* Al1 Sb1, +2% uniaxial strain along [110], other dimensions held: DFT-PBEsol frequency of the lowest Γ-point optical mode (negative values denote imaginary frequencies) 302.1 1/cm
* Co3 Cu2 Ge1 in Cmmm: MACE-MPA-0 (machine-learned potential) frequency of the lowest Γ-point optical mode (negative values denote imaginary frequencies) 102.7 1/cm
* Ag1 Nb1 O4 Rb2 in I4̄: MACE-MPA-0 (machine-learned potential) volume per atom 21.1 Å^3/atom
* Hf2 Ni1 W1 in P4/mmm: DFT-HSE06 electronic density of states near the Fermi level (within about 0.2 eV) 0.621 states/eV per atom, average Fermi velocity 5.294 10⁵ m/s
* Cs1 H1 Te1 in P2₁/m: DFT-PBEsol frequency of the lowest Γ-point optical mode (negative values denote imaginary frequencies) 13.70 1/cm, mean electronic dielectric constant ε∞ 3.539, direction-averaged n(0) 1.881
* Cu3 In1 in I4/mmm: r²SCAN+rVV10 electronic density of states near the Fermi level (within about 0.2 eV) 0.266 states/eV per atom, average Fermi velocity 12.69 10⁵ m/s
* ScZr3N in Pm-3m: DFT-HSE06 electronic density of states near the Fermi level (within about 0.2 eV) 0.709 states/eV per atom
* Cd3 Se7 Zn4 in R3m, -1% biaxial strain in the (0001) plane: GW (G₀W₀@r²SCAN) calculated band gap 1.73 eV
* Ba1 Ca1 S2 in R3̄m, +1.6% biaxial strain in the (0001) plane, other dimensions held: DFT-r2SCAN strain-induced change in total energy 5.001 meV/atom, average in-plane stress (tensile positive) 1.741 GPa
* TiMoCN in P-3m1: AM05 electronic density of states near the Fermi level (within about 0.2 eV) 0.569 states/eV per atom
* Cs1 Fr1 In2 S4 in C2: PET-MAD-S 1.6 (machine-learned potential) VRH shear modulus G 7.24 GPa, Young's modulus (Voigt–Reuss–Hill average) 18.77 GPa, maximum zone-centre vibrational frequency of the computational cell 344.1 1/cm, ΔH_mix relative to FrInS₂ (C2/c) and CsInS₂ (C2/c) -3.975 meV/atom, ν_VRH 0.296, vL (polycrystal) 2.450 km/s
* Ti2CuGe in P4/mmm, -1% biaxial strain in the (001) plane: optPBE-vdW (remark: without LO-TO splitting) highest-frequency Γ mode without LO–TO splitting 309 1/cm